| Crystal | Space group | Theory | Remark | Result |
|---|---|---|---|---|
| ScInAl2N4 | P2/m | DD-r2SCANH | - | theoretical band gap 3.21 eV |
| BeMn<sub>4</sub>Se<sub>2</sub>Te<sub>3</sub> | Cm, #8 | PBEsol | not the ground state; without LO-TO splitting | highest phonon wavenumber at q = 0 (without LO–TO splitting) 463 cm-1 |
| Ta<sub>2</sub>ZrAsP<sub>2</sub> | Amm2, #38 | r2SCAN+SOC | - | mean atomic volume 17.3 A^3/atom |
| Fr2TlInBr6 | Fm-3m | r²SCAN | - | orientationally averaged effective hole mass (harmonic average) 0.609 m0 |